{"compound": "CuInSi2O6", "space_group": "R32, rhombohedral", "method": "hybrid DFT (HSE06)", "formation energy per atom [eV atom⁻¹]": -1.86}
{"compound": "CuAl2AsSe2", "space_group": "I-4m2, tetragonal", "method": "DFT (r2SCAN)", "a-axis length [angstrom]": 3.954, "unit-cell edge length c [angstrom]": 16.90, "density [g/cc]": 4.404, "average nearest-neighbor distance [angstrom]": 2.424}
{"compound": "KCaSb", "space_group": "P4/nmm, tetragonal", "method": "DFT (PBEsol)", "CBM effective mass [m0]": 0.65}
{"compound": "HfPtSe3Te", "space_group": "P3m1, trigonal", "system": "+0.75% biaxial strain in the (0001) plane", "method": "HSEsol", "theoretical lowest direct bandgap [eV]": 1.137}
{"compound": "HfMoSi4C6", "space_group": "Pmm2, orthorhombic", "method": "DFT (PBEsol)", "bulk modulus [GPa]": 210}
{"compound": "NiCo2Al3", "space_group": "P4/mmm, tetragonal", "method": "DFT (r2SCAN)", "frequency of the lowest Γ-point optical mode (negative values denote imaginary frequencies) [cm-1]": 167.5}
{"compound": "IrRhPt10", "space_group": "I4/mmm", "system": "+3% biaxial strain in the (001) plane, other dimensions held", "method": "optB86b-vdW", "electronic density of states near the Fermi level (within about 0.4 eV) [states/eV per atom]": 1.609}
{"compound": "Cs2TaOBr5", "space_group": "I4mm", "method": "RS-DDH", "theoretical E_gap [eV]": 4.37}
{"compound": "TiMoRuPt", "space_group": "Pmmm, orthorhombic", "method": "DFT (PBEsol)", "VRH Poisson's ratio": 0.322, "longitudinal sound speed in the polycrystalline material [km/s]": 5.663, "transverse acoustic velocity v_T in polycrystalline form [km/s]": 2.904, "Debye temperature from elastic constants [K]": 396.2}
{"compound": "Pt5Cu", "space_group": "P4/mmm", "method": "DFT (r2SCAN)", "theoretical E_gap [eV]": 0.00}
{"compound": "Sr4Au4In3Ag", "space_group": "P1, triclinic", "method": "PET-OMAD-S (machine-learned potential)", "bulk modulus [GPa]": 52}
{"compound": "NaBrF2", "space_group": "P63/mmc, hexagonal", "method": "r2SCAN+D3(BJ)", "static dielectric constant": 6.1}
{"compound": "RbAgSiF6", "space_group": "P312", "method": "DFT (r2SCAN)", "remark": "doubtful", "directionally averaged hole effective mass (harmonic mean) [m0]": 9.095}
{"compound": "La2O2Te", "space_group": "I4/mmm, tetragonal", "method": "DFT (PBEsol)", "κ_l,avg (300 K) [W/(m·K)]": 8.496, "κ_ph(300 K) perpendicular to the c axis [W/(m·K)]": 10.48, "c-axis component of the lattice thermal conductivity tensor at 300 K [W/(m·K)]": 4.529, "κ_l,avg (300 K, no isotope scattering) [W/(m·K)]": 8.752}
{"compound": "Zr6PtSb2", "space_group": "P-62m, hexagonal", "system": "+1.2% biaxial strain in the (11-20) plane", "method": "MS-B86bl", "electronic density of states near the Fermi level (within about 0.2 eV) [states/eV per atom]": 0.692, "strain-induced change in total energy [meV/atom]": 3.898, "direction-averaged in-plane stress σ_ip (positive for tension) [GPa]": 2.360}
{"compound": "NiAu3", "space_group": "P4/mmm, tetragonal", "system": "-3% biaxial strain in the (001) plane", "method": "DFT (PBEsol)", "remark": "without LO-TO splitting", "highest phonon wavenumber at q = 0 (without LO–TO splitting) [cm-1]": 225}
{"compound": "1T-TaS2", "space_group": "P-3m1", "system": "+2.4% biaxial strain in the (0001) plane", "method": "rVV10", "frequency of the lowest Γ-point optical mode (negative values denote imaginary frequencies) [cm-1]": 184.0}
{"compound": "AlB2P3", "space_group": "P3m1, trigonal", "system": "+1.5% uniaxial strain along [0001], other dimensions held", "method": "hybrid DFT (HSE06)", "theoretical E_gap [eV]": 0.71}
{"compound": "AuCuSc2O4", "space_group": "P-6m2, hexagonal", "system": "at 4 GPa", "method": "AM05", "theoretical lowest direct bandgap [eV]": 2.030}
{"compound": "ZnS", "space_group": "R3m, rhombohedral", "system": "+4.5% biaxial strain in the (0001) plane", "method": "r2SCAN+D3(BJ)-ATM", "strain-induced change in total energy [meV/atom]": 37.12, "direction-averaged in-plane stress σ_ip (positive for tension) [GPa]": 6.402}
{"compound": "Y2NiSi", "space_group": "Amm2", "method": "DFT (PBEsol)", "transverse acoustic velocity v_T in polycrystalline form [km/s]": 2.602, "Debye temperature from elastic constants [K]": 315.9}
{"compound": "Fe2PtPd", "space_group": "P4/mmm, tetragonal", "system": "+2.4% biaxial strain in the (001) plane, other dimensions held", "method": "vdW-DF", "net magnetization [μB/atom]": 1.70}
{"compound": "Sc3ZnN", "space_group": "Pm-3m, cubic", "method": "DFT (r2SCAN)", "density [g/cc]": 4.214, "average nearest-neighbor distance [angstrom]": 2.375, "a-axis length [angstrom]": 4.387, "average of the 6 shortest interatomic distances from the N site [angstrom]": 2.194}
{"compound": "Hf4AuC2S", "space_group": "P-6m2, hexagonal", "method": "BEEF-vdW", "electronic density of states near the Fermi level (within about 0.2 eV) [states/eV per atom]": 0.520}
{"compound": "InGa2AlAs4", "space_group": "P3m1, trigonal", "method": "evGW0@r2SCAN", "theoretical E_gap [eV]": 1.28}
{"compound": "KNa2As", "space_group": "Fm-3m, cubic", "method": "DFT-LDA", "bulk modulus [GPa]": 26}
{"compound": "Mg2PdH4", "space_group": "I4/mmm, tetragonal", "method": "MACE-MPA-0 (machine-learned potential)", "formation energy per atom [eV atom⁻¹]": -0.25}
{"compound": "BiS2", "space_group": "P21, monoclinic", "method": "r2SCAN+D3(BJ)", "maximum phonon frequency at Γ (simulation cell) [cm-1]": 493.1}
{"compound": "Hf3Ti3In2", "space_group": "C222, orthorhombic", "method": "r2SCAN+D3(BJ)-ATM", "cell volume per atom [Å^3/atom]": 19.7}
{"compound": "BeMgSi2P4", "space_group": "I-4, tetragonal", "method": "mBJ", "theoretical E_gap [eV]": 2.06}
{"compound": "KSeO2F", "space_group": "P21/m, monoclinic", "system": "-0.8% uniaxial strain along [100]", "method": "MN15", "theoretical E_gap [eV]": 7.18}
{"compound": "NaZnSeH", "space_group": "R-3m, rhombohedral", "system": "-0.75% biaxial strain in the (11-20) plane", "method": "DFT (r2SCAN)", "theoretical E_gap [eV]": 2.76}